| formula | system | functional | remark | activation entropy at 298 K and 1 bar (from separated reactants, singlet path) [J/(mol K)] | zero-point contribution to the activation enthalpy (from separated reactants, singlet path) [kJ/mol] |
|---|---|---|---|---|---|
| gas-phase conversion of Rh(acac) into RhH(acac)(CH3) by oxidative addition of CH4 | acac: acetylacetonate | ωB97X-D3(BJ) | a ground state's spin is unsure | -145.7 | -0.6 |